Computed values

Task: estimate the the study of a defect (r2SCAN, against HSE06's band edges, with one trapped carrier's self-interaction removed) result for aluminum on the titanium site in Na2Ti3O7 (sodium trititanate) in P2_1/m.
Answer: formation energy of the dopant with the Fermi level at midgap 0.49 eV

Task: estimate the DFT-r2SCAN result for IrNi9Ge2 in Cmmm.
Answer: shear modulus G 81 GPa and tensile modulus 216 GPa

Q: What does r2SCAN+rVV10 give for IrSr4O6 in R-3c (remark: the magnetic order is undecided)?
A: The maximum local magnetic moment is 0.47 μ_B, the J_s is 0.07 T and the ferromagnetic stabilization energy relative to the lowest competing magnetic order is 0.0 meV per magnetic atom.

Q: What does DFT-r2SCAN give for Sc6UC6 in R-3?
A: The mean atomic volume is 14.7 Å³ per atom.

Task: estimate the r2SCAN+U result for Ni4Al2Ti9O25 in P21.
Answer: E_form -2.87 eV atom⁻¹

Task: estimate the DFT-r2SCAN result for RuO4 (ruthenium tetroxide) in C2/c.
Answer: theoretical E_g 2.74 eV

Q: What does r2SCAN+rVV10 give for Mo6LaLiSe6S2 in P1?
A: The shear modulus G is 43 GPa and the tensile modulus is 109 GPa.

Q: What does r2SCAN+rVV10 give for the Re3As7 (111) surface in Im-3m?
A: The surface energy per unit area is 1.25 J m⁻².